{"compound": "H-modified W(110) (3.5 H nm⁻² added to the bare surface)", "system": "recoil ejection of WH from the surface, whole WH group kicked away from the surface along its normal, ligands shared with neighbours included, 10 W-W and 2 H-W surface bonds, W 1.06 Å below the topmost atom, 0.85 nm² slab cell at 0 K, single trajectory, 10.88 eV recoil, fragment = kicked atoms and clinging ligands, less whatever has broken away", "method": "r2SCAN molecular dynamics", "rise of the departing fragment (at 16.19 fs) [Å]": 0.53, "rise of the departing fragment (at 31.59 fs) [Å]": 1.00, "rise of the departing fragment (at 51.39 fs) [Å]": 1.54, "rise of the departing fragment (at 71.19 fs) [Å]": 2.01, "rise of the departing fragment (at 97.04 fs) [Å]": 2.50, "rise of the departing fragment (at 131.55 fs) [Å]": 3.02}
{"compound": "amorphous HfO2 with 6.7 OH per nm², then modified (added HCl: 5.0 per nm²)", "system": "recoil ejection of HfCl3 from the surface, E_kick = 8.154 eV away from the surface along its normal, on HfCl3 as a whole incl. bridging ligands, single run, 4 Hf-O and 1 Cl-Hf anchoring bonds, Hf 1.85 Å below the topmost atom, 1.19 nm² cell, 0 K, fragment tracked as kicked atoms with attached ligands, dissociated ones removed", "method": "r2SCAN molecular dynamics", "remark": "may be off, as the trajectory didn't conserve energy well; a learned potential made the glass", "rise of the departing fragment (at 23.8 fs) [Å]": 0.53, "rise of the departing fragment (at 50.8 fs) [Å]": 1.01, "rise of the departing fragment (at 88.3 fs) [Å]": 1.52, "rise of the departing fragment (at 134.8 fs) [Å]": 2.00, "rise of the departing fragment (at 200.8 fs) [Å]": 2.50, "rise of the departing fragment (at 274.44 fs) [Å]": 3.00}
{"compound": "Si(100)-(2×1), with one H on each dimer atom", "system": "recoil ejection of SiH from the surface, kick 50° from the outward normal at a random open azimuth to the group SiH as a whole, which has 3 Si-Si bonds to the surface and whose Si lies 1.39 Å below the highest atom, 1.18 nm² cell at 0 K, one trajectory after a recoil of 10.14 eV, the departing fragment being the kicked atoms with any ligands that hung on them, less any that have broken away", "method": "r2SCAN molecular dynamics", "rise of the departing fragment (at 155.13 fs) [Å]": 3.50, "rise of the departing fragment (at 259.48 fs) [Å]": 4.00}
{"compound": "initially bare monoclinic ZrO2(-111), then modified (O replaced by 2 F: 3.0 per nm²)", "system": "recoil ejection of Zr from the surface, kick along the outward normal to the Zr atom, which has 4 Zr-O and 3 Zr-F bonds to the surface and lies 1.76 Å below the highest atom, 1.33 nm² cell at 0 K, one trajectory after a recoil of 20.15 eV, the departing fragment being the kicked atoms with any ligands that hung on them, less any that have broken away", "method": "r2SCAN molecular dynamics", "rise of the departing fragment (at 118.5 fs) [Å]": 3.52, "rise of the departing fragment (at 158.9 fs) [Å]": 4.02, "rise of the departing fragment (at 193.16 fs) [Å]": 4.52}
{"compound": "rearranged form of amorphous Si3N4 with NH2 and NH, then modified (added HCl: 0.9 per nm²)", "system": "recoil ejection of SiCl from the surface, kick along the outward normal to the group SiCl as a whole, which has 3 Si-N bonds to the surface and whose Si lies 2.31 Å below the highest atom, 1.16 nm² cell at 0 K, one trajectory after a recoil of 31.97 eV, the departing fragment being the kicked atoms with any ligands that hung on them, less any that have broken away", "method": "r2SCAN molecular dynamics", "remark": "a learned potential made the glass", "rise of the departing fragment (at 44.96 fs) [Å]": 3.52, "rise of the departing fragment (at 52.57 fs) [Å]": 4.01}
{"compound": "α-Al2O3(0001) slab with O exchanged for 2 F at a density of 5.1 per nm², starting from the clean surface", "system": "recoil ejection of AlF from the surface, centre-of-mass kick of 7.644 eV on AlF along the outward normal, anchored by 2 Al-O and 2 Al-F bonds, Al 1.15 Å under the highest atom, 1.37 nm² cell, 0 K, one trajectory, fragment defined as the kicked atoms plus attached ligands, excluding any that came off", "method": "r2SCAN molecular dynamics", "remark": "may be off, as the trajectory didn't conserve energy well", "rise of the departing fragment (at 9.29 fs) [Å]": 0.51, "rise of the departing fragment (at 21.17 fs) [Å]": 1.04, "rise of the departing fragment (at 35.74 fs) [Å]": 1.51, "rise of the departing fragment (at 63.8 fs) [Å]": 2.04, "rise of the departing fragment (at 102.75 fs) [Å]": 2.52, "rise of the departing fragment (at 141.75 fs) [Å]": 3.01}
{"compound": "amorphous SiO2 with 1.4 free OH per nm²", "system": "recoil ejection of Si(OH) from the surface, kick along the outward normal to the group Si(OH) as a whole, which has 3 Si-O bonds to the surface and whose Si lies 1.05 Å below the highest atom, 1.45 nm² cell at 0 K, one trajectory after a recoil of 20.29 eV, the departing fragment being the kicked atoms with any ligands that hung on them, less any that have broken away", "method": "r2SCAN molecular dynamics", "remark": "a learned potential made the glass", "rise of the departing fragment (at 5.77 fs) [Å]": 0.53, "rise of the departing fragment (at 11.57 fs) [Å]": 1.01, "rise of the departing fragment (at 18.46 fs) [Å]": 1.51, "rise of the departing fragment (at 27.92 fs) [Å]": 2.05, "rise of the departing fragment (at 39.55 fs) [Å]": 2.51, "rise of the departing fragment (at 57.46 fs) [Å]": 3.00}
{"compound": "Si0.5Ge0.5(100) (2×1), H-capped on every dimer atom, with 6.5 nm⁻² of extra O added", "system": "recoil ejection of SiH from the surface, 19.42 eV kick of the SiH group as a whole away from the surface along its normal, attached through 3 Si-O bonds, Si 1.21 Å below the topmost atom, 1.22 nm² cell at 0 K, one trajectory, fragment = kicked atoms with any co-departing ligands, minus dropped ones", "method": "r2SCAN molecular dynamics", "rise of the departing fragment (at 4.81 fs) [Å]": 0.53, "rise of the departing fragment (at 9.77 fs) [Å]": 1.02, "rise of the departing fragment (at 16.8 fs) [Å]": 1.56, "rise of the departing fragment (at 25.07 fs) [Å]": 2.01, "rise of the departing fragment (at 47.26 fs) [Å]": 2.50}
{"compound": "pristine Ge(100) in the p(2×2) buckled-dimer reconstruction after an uptake of 0.8 O atoms nm⁻²", "system": "recoil ejection of Ge from the surface, kick along the outward normal to the Ge atom, which has 2 Ge-Ge and 1 Ge-O bonds to the surface and lies 0.07 Å below the highest atom, 1.28 nm² cell at 0 K, one trajectory after a recoil of 6.258 eV, the departing fragment being the kicked atoms with any ligands that hung on them, less any that have broken away", "method": "r2SCAN molecular dynamics", "rise of the departing fragment (at 163.88 fs) [Å]": 3.52, "rise of the departing fragment (at 208.88 fs) [Å]": 4.03}